First-principles data

Calculations on trigonal InLaPt2Al2 in P-3m1 with r2SCAN+SOC yield an E_f of -0.9 eV atom⁻¹. With HSE06, we obtain for rhombohedral V2CGa in R-3m a density of electronic states g(E) within roughly 0.2 eV on either side of the Fermi level of 0.419 states/eV per atom and an average Fermi velocity of 4.439 10⁵ m/s. With evGW0@r2SCAN, we obtain for tetragonal Zn2SnSiSb4 in I-4 a calculated energy band gap of 0.9 eV. With PBEsol, we obtain for monoclinic Cu2ZrTe3 in C2/m (external pressure of 6 GPa) a lowest q = 0 optical phonon frequency ν_opt (minus sign if imaginary) of 41.25 cm-1.